Calculated properties

AlWMoTi3 (space group I4/mmm) by optB86b-vdW → formation energy -0.20 eV per atom
Al3Ru4W (space group I4/mmm), uniaxially strained by -2.25% along [100], zero transverse strain by HSE06 → lowest optical phonon at the zone centre (negative if imaginary) 148.6 cm⁻¹
NiFeZr4 (space group I422) by r2SCAN → volume 18.6 Å³ per atom
AlMgZr8 (space group P4/m) by PBEsol → density of states within about 0.2 eV of the Fermi level 1.009 states/eV per atom, shear modulus (Hill average) 39.25 GPa, Young's modulus (Hill average) 103.0 GPa, elastic constant C11 136.7 GPa, elastic constant C12 55.09 GPa, elastic constant C13 80.59 GPa
In2CuPdAu2 (space group C2) by LDA → density of states within about 0.2 eV of the Fermi level 0.425 states/eV per atom
Zn2STe (space group P3m1), +2% uniaxial strain along [11-20] by Stillinger-Weber (force field) → volume 24.3 Å³ per atom
CuCdOS (space group P4/nmm) by r²SCAN+SOC → density of states within about 0.2 eV of the Fermi level 0.244 states/eV per atom
Al4Ga2N5As (space group Cm) by HISS → volume 12.1 Å³ per atom
MoY6O12 (space group R-3), uniaxial [11-20] strain of +3% by r2SCAN → lowest optical phonon at the zone centre (negative if imaginary) 96.09 cm⁻¹, mean electronic relative permittivity 4.452, long-wavelength refractive index (mean over directions) 2.110
ZnAg2Ba (space group R-3m) by N12 → density of states within about 0.2 eV of the Fermi level 0.539 states/eV per atom, mean Fermi velocity 5.907 10⁵ m/s
Sn2Ge4SiC (space group Fmm2), +0.8% uniaxial strain along [001] by PBEsol → calculated band gap 0.00 eV
In3AlP3Sb (space group Pm), uniaxial [100] strain of +2.4% by r2SCAN → energy relative to the unstrained cell 2.925 meV/atom, uniaxial stress, positive in tension 1.521 GPa
MgK2GeSe3S (space group Cm) by MS-B86bl → volume 28.5 Å³ per atom
Ga4SiGeTe2 (space group I-4) by LDA → volume 25.3 Å³ per atom
CuRb4KO2Se (space group P4/mmm) by GW (G0W0 from r²SCAN) → calculated smallest direct gap 2.246 eV
Hg3ZnSe4 (space group R3m) by r²SCANh → volume 27.5 Å³ per atom